Calculated properties

DD-RSH-CAM gives NbCoSi [F-43m, no. 216] (on the lattice of VCoSi) a magnetization M of 0.00 Bohr magnetons per atom.